First-principles data

When the (301) Li4Ag4In surface (I4/mmm) is calculated with DFT (r2SCAN), the surface energy is 0.75 J/m2.

When the (101) Cs10BiAsS8Cl4 surface (Imm2) is calculated with DFT (r2SCAN) (remark: may be polar), the surface energy is 0.18 J/m2.

We ran r2SCAN+rVV10 on the (110) Ag2BeSnS4 surface (I-4) and found that its surface energy is 0.79 J/m2.

We ran r2SCAN+rVV10 on the (10-11) Ba6PtTi5O18 surface (P3m1) (remark: may be polar) and found that its surface energy is 1.42 J/m2.

We ran DFT (r2SCAN) on the (211) SrMg4Sn2 surface (P42/mnm) and found that its surface energy is 0.68 J/m2.

When the (20-23) ordered W0.5Mo0.5C surface (P-6m2) is calculated with DFT (r2SCAN), the surface energy is 3.75 J/m2.

We ran DFT (r2SCAN) on the (122) Ti12SnSb3 surface (Pmmm) and found that its surface energy is 1.59 J/m2.

When the (11-22) surface of PrNi4B (P6/mmm) (no spin) is calculated with RPBE, the surface energy is 1.48 J/m2.

When the (102) defect chalcopyrite HgGa2Se4 surface is calculated with r2SCAN+rVV10, the surface energy is 0.57 J/m2.

When the (110) surface of La4NiO8 (Cmmm) (no spin) is calculated with r2SCAN+U+rVV10, the surface energy is 1.09 J/m2.

When the (11-1) ZrAl31Bi16Sb16 surface (C2) is calculated with r2SCAN+rVV10, the surface energy is 0.64 J/m2.

We ran DFT (r2SCAN) on the (100) Sr3InP3 surface (Pnma) and found that its surface energy is 0.49 J/m2.

We ran DFT (r2SCAN) on the (211) ordered Hf2.5Zr2.5Ga3 surface (Amm2) and found that its surface energy is 1.89 J/m2.

When the (150) surface of Nb3Si (I-4) is calculated with DFT (r2SCAN), the surface energy is 2.52 J/m2.

We ran DFT (r2SCAN) on the (211) cubic CrN surface (remark: may be polar) and found that its surface energy is 3.11 J/m2.

When the (10-14) surface of ScZrMnNi3 (R3m) is calculated with DFT (r2SCAN), the surface energy is 2.01 J/m2.